DFT results

- Sm₂Zn(SO₄)₂(TeO₃)₂ (P1̄, no. 2): r²SCAN volume per atom 14.1 Å^3/atom
- Ba₃Al₂Sb₄ (C2/m, no. 12): HSE06 volume per atom 36.6 Å^3/atom
- Li₂LaScMg₂Sb₄ (P3̄m1, no. 164): r²SCAN volume per atom 26.7 Å^3/atom
- K₂SiS₄ (P1̄, no. 2): r²SCAN volume per atom 26.8 Å^3/atom